Computed values

r²SCAN run on wurtzite GaN, Li_Ga–Mn_Ga complex, charge -1, Cs symmetry, local vibrational mode: the 2nd highest of 7, in a phonon gap finished: fraction of the mode's kinetic energy localized on the defect's Li atom = 0.37, squared amplitude of the normalised mass-weighted eigenvector on one N atom at a distance of 2.00 Å from the defect Li = 0.14, squared amplitude of the normalised mass-weighted eigenvector on one N atom at a distance of 1.99 Å from the defect Li = 0.10, squared amplitude of the normalised mass-weighted eigenvector on one N atom at a distance of 2.02 Å from the defect Li = 0.05, vibration angle of the defect's Li atom with respect to the c-axis = 28 °
r²SCAN run on alpha-Al2O3, C_Al–C_Al complex, charge +4, Ci symmetry, local vibrational mode: the highest of 6, shared by the defect's C and C finished: fraction of the mode's kinetic energy on one of the two C atoms of the defect = 0.39, mode kinetic energy fraction on the second of the defect's two C atoms = 0.34, KE(O)/KE(mode) for O at 1.26 Å from defect C (higher ratio of 2 such atoms) = 0.13, mode kinetic energy fraction on O at 1.26 Å from the defect C atom (lower value of 2 such neighbors) = 0.11, angle between the c axis and the displacement of one of the two C atoms in the defect = 85 °
r²SCAN run on zinc-blende GaAs (space group F-43m), Be on Ga's site next to a vacancy of Ga, charge -1, Cs symmetry, local vibrational mode: the highest of 3 (remark: the ground state's spin is unsure) finished: fraction of the mode's kinetic energy localized on the defect's Be atom = 0.93, KE(As)/KE(mode) for As at 2.28 Å from defect Be (higher ratio of 2 such atoms) = 0.03, mode kinetic energy fraction on As at 2.28 Å from the defect Be atom (lower value of 2 such neighbors) = 0.03, angular deviation from ⟨110⟩ of the motion of the beryllium atom in the defect = 1 °
r²SCAN run on zinc-blende InP, Be_In–P_In complex, charge -1, Cs symmetry, local vibrational mode: the 9th highest of 13 found about its light atoms, in a phonon gap (remark: further local modes may be missing; the cell may be too small) finished: greater of the fractional contributions to the mode kinetic energy from the 2 P neighbours 2.26 Å away from the Be of the defect = 0.03, squared amplitude of the normalised mass-weighted eigenvector on a P atom 2.26 Å from the defect Be, smaller of 2 such values = 0.02
r²SCAN run on rhombohedral LaAlO3, N_O–N_O complex, charge +4, C1 symmetry, local vibrational mode: the only one, mainly a stretch of N-N (remark: the structure may be metastable in r2SCAN) finished: fraction of the mode's kinetic energy on one of the two N atoms of the defect = 0.50, mode kinetic energy fraction on the second of the defect's two N atoms = 0.50, angle between the c axis and the displacement of one of the two N atoms in the defect = 86 °
r²SCAN run on wurtzite AlN (space group #186), Si_Al–Ti_Al complex, charge -1, C1 symmetry, local vibrational mode: the only one, mainly a stretch of N-Si finished: squared amplitude of the normalised mass-weighted eigenvector on one N atom at a distance of 1.68 Å from the defect Si = 0.70, fraction of the mode's kinetic energy localized on the defect's Si atom = 0.22, vibration angle of the defect's Si atom with respect to the c-axis = 67 °
r²SCAN run on hexagonal La2O3, N_O–V_La complex, charge +4, at a 4-fold site of O, C1 symmetry, local vibrational mode: the 4th highest of 6 finished: fraction of the mode's kinetic energy localized on the defect's N atom = 0.78, squared amplitude of the normalised mass-weighted eigenvector on one O atom at a distance of 1.28 Å from the defect N = 0.08, KE(O)/KE(mode) for O at 1.24 Å from defect N (higher ratio of 2 such atoms) = 0.07, mode kinetic energy fraction on O at 1.24 Å from the defect N atom (lower value of 2 such neighbors) = 0.07, vibration angle of the defect's N atom with respect to the c-axis = 56 °
r²SCAN run on zinc-blende Si0.5Ge0.5, P_Ge–Sb_Si complex, an ordered alloy, charge 0, C3v symmetry, local vibrational mode: the only one, 2-fold degenerate finished: fraction of the mode's kinetic energy localized on the defect's P atom = 0.47, greater of the fractional contributions to the mode kinetic energy from the 2 Si neighbours 2.26 Å away from the P of the defect = 0.17, squared amplitude of the normalised mass-weighted eigenvector on a Si atom 2.26 Å from the defect P, smaller of 2 such values = 0.17, kinetic energy fraction of the mode localized on a Si neighbor at 2.27 Å from the defect P = 0.17